ordered Sn0.5Ge0.5Sb (space group P-3m1) was studied in r2SCAN meta-GGA (remark: doubtful: it includes the strain energy of another functional's geometry), where its ΔE_mix vs. P63/mmc GeSb and P63/mmc SnSb equals 10.51 meV/atom.